With DD-PBE0 on HSE06 geometries, we obtain for lithium in an interstitial position in monoclinic hafnium dioxide (charge 0, spin 1/2, about C1 symmetry, nucleus: Hf with 7 O at 2.07 to 2.25 Å, 3.22 Å from the atom with the most spin) (remark: hardly checked against measurements for such a metal; this charge is never the stable one; the orbital term is left out, and may be large; the isotropic part lacks core polarization) an isotropic ¹⁷⁷Hf hyperfine coupling a of -16.9 MHz and an axial ¹⁷⁷Hf hyperfine coupling b (A∥ = a + 2b) of 5.75 MHz.